Calculated properties

- rhombohedral lanthanum aluminate (R-3c), Ge<sub>i</sub> center, at the lowest point of the migration energy curve: DFT-r2SCAN (remark: rough, as the host's stress is far from linear; a rival form or path lies close; not checked against measurements) lowest principal elastic dipole moment at charge +4 and E<sub>F</sub> = E<sub>v</sub> (positive sign: defect expands the lattice) 18.6 eV, intermediate principal value of the elastic dipole tensor (positive = expansive) for charge state +4, Fermi level at the VBM 20.1 eV, highest elastic dipole principal value for the defect with charge +4, Fermi level at the top of the valence band (expansion positive) 43.0 eV